Computed values

Crystal	Space group	Functional	Result
marcasite RuP₂	-	DFT-HSE06	heat of formation -0.8 eV/atom
Mn3Co6Sn2Te	Immm	DFT-r2SCAN	heat of formation -0.1 eV/atom
Cs₅HoTe₄	No. 59	DFT-PBE	atomic volume 61 Å3/atom
MnO2	I4/m	DFT-r2SCAN	magnetic moment per atom 0.0 μB/atom